DFT results

DFT (r2SCAN) gives Rh5IrAl6 in Cmmm a bulk modulus of 221 GPa.